r2SCAN-D4/SMD//B3LYP-D4 run on the aqueous cleavage of the Si-N bond of Si(NHSiH3)(OH)2-NHSiH3 (a cluster model of silicon nitride) by acid hydrolysis with H3O⁺, 3 further explicit waters, etchant at 1 mol/L, an alternative to the lowest path found, associative path (remark: this method missed its lab check; ωB97M-V's Si-N barriers are far below those from measured etch rates) finished: ΔG‡ at 25 °C (maximum rise in G from the reactants or any prior minimum) = 45.4 kJ mol⁻¹
transition-state theory on rev-vdW-DF2//r2SCAN+rVV10 run on disordered RuO2 layer on Ru(0001), with 3.8 OH per nm² (a model of ruthenium's native oxide), reaction MoOCl4 → MoOCl3* + Cl*, 1.57 nm² cell, gas at 10 Pa (remark: this method missed its lab check on sticking probabilities; a lower path may exist; a structure isn't fully relaxed; includes a rearrangement of the surface; its electronic state is in doubt; one patch of a glass that a learned potential made; with estimated vibrations) finished: common logarithm of the forward reaction rate coefficient (per second, from the adsorbed state) at 250 °C = 3.2
HSE06 on r2SCAN+rVV10 geometries run on lutetium-doped AlN, hexagonal BN-like polymorph with planarity enforced, 16.7% cation-site doping, epitaxially strained to the (0001) plane of the wurtzite phase at +3% biaxial strain, single Al₄₀Lu₈N₄₈ SQS (remark: not checked against measurements) finished: film energy relative to the wurtzite-type film = 201.7 meV per formula unit
PBEsol on r2SCAN geometries run on TiSi₂ in Fddd, orthorhombic, palladium on the silicon site (remark: not checked against measurements) finished: dissolution energy of Pd with elemental bulk Pd and Si as reference states = 1.30 eV
rev-vdW-DF2//r2SCAN+rVV10 run on bare copper(111), reaction Ru(tmm)(CO)3 → Ru(CO)3* + tmm* (Ru(tmm)(CO)3 = tricarbonyl(trimethylenemethane)ruthenium) at a full inhibitor layer of 1-octanethiol (bound by OctSH → C8H17S* + ½ H2; 6.1 per nm²), less one molecule per cell,, surface cell area 1.48 nm² (remark: not checked against measurements; from a constrained structure, not a true saddle; the inhibitors move aside, over an unknown barrier) finished: apparent barrier (transition state vs. separated reactants) = 3.26 eV, activation barrier relative to the adsorbed state = 3.76 eV, ΔE‡ shift of the TS level by the inhibitor (inhibited − uninhibited, best site on each) = 3.26 eV
r2SCAN+rVV10//rev-vdW-DF2 run on reaction SiO* → O* + Si* on Mo/Si-terminated tetragonal MoSi2(110) (remark: the same calculation in rev-vdW-DF2 missed its lab check) finished: E_TS − E_IS, with the adsorbed reactant as initial state = 0.28 eV, transition-state level on the energy profile, with the gas-phase reactant as zero = -2.40 eV
ωB97M-V/C-PCM//B3LYP-D4 run on the aqueous cleavage of the Si-N bond of SiF-NH at a corner of the cage Si4(NH)6, whose other corners bear H (a cluster model of silicon nitride) by water, 3 further explicit waters, in pure water, an alternative to the lowest path found, associative path (remark: this method missed its lab check; ωB97M-V's Si-N barriers are far below those from measured etch rates) finished: ΔG‡ at 25 °C (maximum rise in G from the reactants or any prior minimum) = 84.9 kJ mol⁻¹
HISS run on substitutional fluorine impurity (F_O) in amorphous InGaZnO₄ prepared by melt quenching at 270 K/ps, O site with Ga–O = 1.80 Å and In–O = 2.16, 2.17 Å before defect formation, E_F = E_CBM, chemical potentials from ½F₂ and ½O₂ (remark: a learned potential made the glass; not checked against measurements; one site in one model) finished: formation energy in charge state +1 = 0.13 eV, formation energy in charge state -1 = 0.14 eV
DFT-r2SCAN run on bixbyite In2O3 in Ia-3, Ru on In's site, in its lowest form at each charge (remark: the supercell may bias an open shell's anisotropy; not checked against measurements) finished: lowest eigenvalue of the elastic dipole tensor in charge state +2, with the Fermi level at the VBM (positive for lattice expansion) = -5.4 eV, middle of the three eigenvalues of the elastic dipole P, charge state q = +2, Fermi level pinned at the VBM, P > 0 for expansion = -5.4 eV, maximum eigenvalue of the elastic dipole tensor P_ij for q = +2 and E_F = E_VBM (positive = expansive) = -1.5 eV
PBEsol ΔSCF on HSE06 geometries run on non-crystalline SiO₂ on the (-201) plane of beta-phase Ga₂O₃, O atom (bonded to 3 Ga at 1.81 to 1.94 Å; 1.7 Å into the β-Ga2O3 from the interface) in a stack (remark: atoms' shifts narrowly missed their lab check; one small model of the interface) finished: O 1s binding energy shift with respect to the average peak position within the β-Ga₂O₃ = -0.26 eV, initial-state part of the O 1s shift (relative to the mean line inside the β-Ga2O3) = -0.46 eV, final-state (screening) part of the O 1s shift (relative to the mean line inside the β-Ga2O3) = 0.20 eV
DFT-r2SCAN run on Si, tantalum interstitial defect (remark: the spin is unsure; a lower state may be missing) finished: number of unpaired electrons per defect of charge +2 = 3, number of unpaired electrons per defect of charge 0 = 1, number of unpaired electrons per defect of charge -1 = 0.0, m_loc(Ta), q = +2, PAW-sphere projection = 0.98 μB, m_loc(Ta), q = 0, PAW-sphere projection = 0.28 μB
LC-ωPBE-D3(BJ)/SMD//B3LYP-D4 with no outer waters run on F⁻ binding to [ScF₂(H₂O)₄]⁺ in water (giving [ScF₃(H₂O)₃] + H₂O) (remark: the same calculation in ωB97M-V/SMD missed its lab check; the method's mean absolute error on like measurements is 8.8 log units) finished: log₁₀ K_bind (25 °C) = 18.2
optB88-vdW//r2SCAN+rVV10 run on methylated amorphous SiO2 (a model of SiOCH), with 2.8 Si-CH3 and 1.4 OH per nm², reaction OH* + phenol → OPh* + H2O, 1.45 nm² cell (remark: not checked against measurements; one patch of a glass that a learned potential made; the slab may have a lower form) finished: adsorbed-product state energy with respect to the isolated reactants = -0.74 eV, overall reaction energy, separated reactants to separated products = -0.42 eV, gaseous product desorption energy = 0.32 eV
transition-state theory on rev-vdW-DF2//r2SCAN+rVV10 run on bare tungsten(110), reaction AlMe3 → AlMe2* + Me* (AlMe3 = trimethylaluminium) at a full inhibitor layer of (dimethylamino)trimethylsilane (bound by SiMe3(NMe2) → SiC5H14N* + ½ H2; 2.0 per nm²), cell footprint 1.48 nm², gas pressure set to 10 Pa (remark: not checked against measurements; the product can fall back, so it assumes a further step that takes 1 s; with estimated vibrations) finished: log10 of the net rate per site in s⁻¹ at 150 °C, ignoring competing reactions = 0.5, log10 of the net rate per site in s⁻¹ at 250 °C, ignoring competing reactions = -2.5, log10 of the net rate per site in s⁻¹ at 350 °C, ignoring competing reactions = -4.5
binary-encounter-Bethe (BEB) theory on Hartree-Fock orbitals with an ωB97M-V threshold run on gaseous GaCl3(OMe2), name: trichloro(dimethyl ether)gallium (remark: not checked against measurements) finished: total ionization cross section at an incident electron energy of 12 eV = 0.108 Å², total ionization cross section at an incident electron energy of 15 eV = 1.86 Å², total ionization cross section at an incident electron energy of 20 eV = 5.84 Å², total ionization cross section at an incident electron energy of 30 eV = 11.7 Å², total ionization cross section at an incident electron energy of 50 eV = 16.9 Å², total ionization cross section at an incident electron energy of 70 eV = 18.1 Å²
PBEsol on r2SCAN geometries run on Cd in P63/mmc, slip by 1/3[-1-123] on (11-22) (remark: not checked against measurements) finished: unstable stacking energy, atoms relaxed only perpendicular to the fault plane = 474 mJ/m²
PBE0-D3(BJ)//ωB97X-D3(BJ) run on gas-phase DEA reaction IrCl(CO)₃ + e⁻ → Ir(CO)₃ + Cl⁻ (remark: not checked against measurements) finished: thermodynamic threshold (T = 0 K) = 0.41 eV
rev-vdW-DF2 run on BN/Ga₂Se₃ heterobilayer with polar α-In₂Se₃-type Ga₂Se₃, √7×√7 on √3×√3 cells, rotated by 11°, the polar layer strained to fit, the polar layer's dipole towards BN, which lies on its fourfold side (remark: not checked against measurements) finished: interlayer binding energy = 14.77 meV/Å^2, interlayer spacing d (between the facing atomic planes) = 3.470 angstrom, electrostatic potential step ΔV (upper minus lower vacuum) = 1.233 V
r2SCAN-D4/SMD//B3LYP-D4 with no outer waters run on the aqueous conversion of [CeF5(H2O)2]⁻ (pentagonal bipyramidal, singlet) to [CeF5(H2O)]⁻ (octahedral, singlet), balanced by liquid water (remark: not checked against measurements) finished: standard Gibbs free energy change at 25 °C = -6.8 kJ mol⁻¹
rev-vdW-DF2 run on the reaction SiCl2CH2CHCH2* → CH2CHCH2* + SiCl2* on Si-terminated MnP-type RhSi(011) (axes b < a < c) (remark: not checked against measurements) finished: reaction energy relative to isolated adsorbed species, without coadsorbate interactions = -0.11 eV
ωB97M-V//ωB97X-D3(BJ) run on gas-phase DEA reaction CI₂ + e⁻ → CI + I⁻ (remark: not checked against measurements) finished: thermodynamic threshold (T = 0 K) = -0.93 eV
r2SCAN+rVV10//rev-vdW-DF2 run on surface reaction SiN(CH₃)₂* → N(CH₃)₂* + Si* on the Si-terminated CoSi₂(111) surface (remark: the same calculation in rev-vdW-DF2 missed its lab check; the saddle has no imaginary mode on a rigid slab) finished: E_TS − E_IS, with the adsorbed reactant as initial state = 0.68 eV
rev-vdW-DF2//r2SCAN+rVV10 run on β-ZrF₄(100) with one extra ZrF₄ unit, reaction Zr(NMe2)2* + 2 F* → ZrF2(NMe2)2(g) at the added Zr atom (originally bonded to 6 F), 1.54 nm² supercell (remark: not checked against measurements; a state may be metastable) finished: ΔE_des of the etch product = 1.84 eV
DFT-HSE06 run on O-vacancy defect with NH added, near the a-HfO₂/a-In₂O₃ heterointerface, 0.0 Å into the a-HfO₂ from interface 1 (remark: one site in one model; one charge is only metastable; the glass itself may hold the carrier; the passivant doesn't stay bonded at the defect; includes a wider rearrangement of the stack; its depth differs with its charge; this method missed its lab check) finished: ε(+3/+2) − E_VBM, a-In₂O₃ = 2.17 eV